Q: What does r2SCAN give for a neutral native O interstitial in CoPdO3 (space group R-3, #148) (40-atom cell)?
A: The maximum host-atom displacement Δr_max is 1.056 Å.